DFT results

[r2SCAN+rVV10] Y3GaTe2 (space group Immm, no. 71): heat of formation = -1.34 eV atom⁻¹